Simulation summary

Within vdW-DF3-opt1, Cs3LaSc2S6 [Cm] is found to have a volume of 27 Å³ per atom.